According to PET-OMat-S (machine-learned potential), NbSi [Cmmm, orthorhombic] has a V/N of 16.0 Å³/atom.
At the SevenNet-l3i5 (machine-learned potential) level, NiPd₂Fe [P2/m, monoclinic] shows a V/N of 13.7 Å³/atom.
At the MACE-MPA-0 (machine-learned potential) level, Fe₃ScCa₂O₈ [Cm, monoclinic] shows a V/N of 11.4 Å³/atom.
At the SCAN+rVV10 level, Cs2GeClBr3 [Immm] (-1% biaxial strain in the (001) plane) shows a V/N of 35.9 Å³/atom.
According to r2SCAN, tin disulfide [Fd-3m, cubic] has a V/N of 23.6 Å³/atom.
According to PBEsol, CoW₅ [Cmmm, orthorhombic] has a V/N of 14.9 Å³/atom.
At the r2SCAN level, Hf₄MgN₅ [I4/m, tetragonal] (uniaxially strained by +1.5% along [001]) shows a V/N of 11.4 Å³/atom.
At the r²SCAN+rVV10 level, MoSn2S4Se2 [C2/m] (+1% biaxial strain in the (001) plane) shows a V/N of 23.2 Å³/atom.